[r2SCAN+rVV10] clean (-111) facet of m-HfO2, band of the skeletal bend at N bonded to two C and two Hf (mixed with the antisymmetric Hf-N stretch of N bonded to two C and two Hf; skeletal bend at Hf bonded to N and six O; the lower in wavenumber of 2 such; one mode per cell) at the reacting site after the step SiMe3(NMe2) → SiMe3* + NMe2*, computational cell 1.3 nm² in area (remark: the product may have lower forms; less sure, as it couples to atoms that were held): share of the named motion in the band = 38 %
[r2SCAN+rVV10] H–Si(111) (one Si–H bond per surface Si), band of the skeletal bend at N bonded to two C and Hf (mixed with the skeletal bend at Hf bonded to three N and Si; 3 modes per cell) at the reacting site after the step Si-H* + Hf(NEtMe)4 → Si-Hf(NEtMe)3* + HNEtMe, computational cell 1.2 nm² in area (remark: the product may have lower forms): share of the named motion in the band = 46 %
[r2SCAN+rVV10] (101) surface of α-cristobalite SiO2 with 4.9 Q³ silanols/nm², band of the antisymmetric deformation of CH3 bonded to C (4 modes per cell) at the reacting site after the step O-H* + Hf(MeCp)2Me(OMe) → O-Hf(MeCp)2(OMe)* + CH4, computational cell 1.6 nm² in area (remark: the product may have lower forms): share of the named motion in the band = 63 %